DFT results

Crystal; Space group; Theory; Remark; E_form [eV/atom]; observed
PbSn2Fe2V; Cmmm, orthorhombic; r2SCAN; -; 0.11; -
SnPdS; Pca2_1, orthorhombic; PBEsol; -; -0.57; -
Ir3Ba2O9; I23, cubic; TM; doubtful: it includes the strain energy of another functional's geometry; -1.48; -
SiGe3S4Se4; P1, triclinic; SevenNet-l3i5+D3(BJ) (machine-learned potential); -; -0.37; -
Ag2Te3; Immm, orthorhombic; r2SCAN+SOC; doubtful: it includes the strain energy of another functional's geometry; 0.04; -
Ti3TaRu2; P4/mmm; SOGGA; doubtful: it includes the strain energy of another functional's geometry; -0.48; -
GaCuAu4; Cmmm, orthorhombic; vdW-DF3-opt2; doubtful: it includes the strain energy of another functional's geometry; -0.08; -
AlIn4P2As3; Cm, monoclinic; PET-OMAD-S (machine-learned potential); -; -0.25; -
Al2Zr3Hf; P-3m1, trigonal; LDA; -; -0.36; -
K2MgCoH6; P-3m1; PBEsol; -; -0.26; -
Pt4SSe4Te3; Pm, monoclinic; LDA; doubtful: it includes the strain energy of another functional's geometry; -0.30; -
tetragonal Ru2Si3; P-4c2; r2SCAN; -; -0.59; -
Ta3Nb4Mn; P4/mmm; HSE06; doubtful: it includes the strain energy of another functional's geometry; 0.18; -
Sc7InN8; P4/mmm; HSE06; -; -1.79; -
Pb4Na2Rb2SbAs3; Cm, monoclinic; PBEsol; -; -0.26; -
BiSn4Ga2As; I-4, tetragonal; BEEF-vdW; -; 0.00; -
Ba2Ge2AsP3; C2; r2SCAN; -; -0.71; -
Hg3Zn2Te5; I-4m2; HSE06; -; -0.41; -
PtNi3Pd8; P1, triclinic; HSE06; doubtful: it includes the strain energy of another functional's geometry; -0.19; -
NiMn3; I4/mmm, tetragonal; AM05; doubtful: the cell isn't fully relaxed; -0.02; -
SnAl3Pt4La2; P-4m2, tetragonal; r2SCAN; -; -1.15; -
Al3Ga3Zn2; Immm, orthorhombic; optB88-vdW; doubtful: it includes the strain energy of another functional's geometry; 0.09; -
IrV2Te6; C2/m, monoclinic; MACE-MPA-0 (machine-learned potential); -; -0.26; -
AuAgMg4Ba2Si2; Amm2, orthorhombic; MS-PBEl; -; -0.40; -
Fe4SrBaSe8; P4/m, tetragonal; SevenNet-0 (machine-learned potential); not the ground state; -0.73; -
TaNbMoMn; P4mm; WC; doubtful: it includes the strain energy of another functional's geometry; -0.14; -
MnFeVGeN; Fmmm, orthorhombic; SevenNet-0 (machine-learned potential); -; -0.42; -
Hg6CdSeTe2S4; Cm, monoclinic; LDA; doubtful: it includes the strain energy of another functional's geometry; -0.25; -
Pd3NiGe4; Cc, monoclinic; r2SCAN; -; -0.36; -
ScZrZn2; P4/mmm; PBEsol; -; -0.33; -
Al2GaLaO6; P-1, triclinic; HSE06; -; -2.92; -
WSrO4; I4_1/amd, tetragonal; MS0; -; -2.73; WSrO4 (I41/a): formation enthalpy = -398.3 kcal/mol (298 K)